Task: estimate the Stillinger-Weber (force field) result for CdHg3Se4 (I-42m).
Answer: volume 28.0 Å³/atom